Calculated properties

| Compound | Space group | Case | Theory | Result |
|---|---|---|---|---|
| Zn<sub>2</sub>LuSbO<sub>6</sub> | R3, no. 146 | - | WC | electron effective mass 0.27 m0 |
| SrSbAsO6 | P312 | - | HSEsol | median ħω of optical transitions 11.87 eV |
| Zn<sub>5</sub>MgSiO<sub>8</sub> | Immm, no. 71 | at the lattice parameters of Zn<sub>5</sub>CdSiO<sub>8</sub> | r2SCAN meta-GGA | threshold energy for strong absorption (10 per micrometer) 4.007 eV; power reflection coefficient at 589 nm 11.34 %; optical constant n at 589 nm 2.016; extinction coefficient at 589 nm 0.000; optical constant n at 193 nm 1.989; extinction coefficient at 193 nm 0.707 |
| GaHfS<sub>2</sub> | R-3m, no. 166 | - | r2SCAN meta-GGA | mean atomic volume 23 Å^3/atom |